Computed values

Crystal	Space group	Case	Functional	Result
RhNi2Ag3	P4/mmm	-	LDA	mean atomic volume 13.6 A^3/atom
TiHfN₂O	I4mm	-	r2SCAN	ρ_calc 5.737 g/cm^3; average nearest-neighbor distance ⟨dNN⟩ 1.927 angstrom; lattice parameter along the a axis 3.881 angstrom; unit-cell parameter c 10.39 angstrom; average Ti-site bond length (5 nearest neighbors) 1.997 angstrom
HgI2	Cmc21	at 0.5 GPa	HSE06+D3	maximum first-shell bond length around iodine 2.638 angstrom; (V − V0)/V0 -7.508 %
PbN₃Cl	P2₁/m	-	HISS	calculated band gap 4.18 eV